Computed values

| Crystal | Space group | System | Theory | Orientationally averaged effective hole mass (harmonic average) [m_e] |
|---|---|---|---|---|
| PbZnTe2 | #156 | freestanding sheet, 1 layer | r2SCAN | 1.060 |
| AlGeO3 | P-31m | - | HSE12 | 0.624 |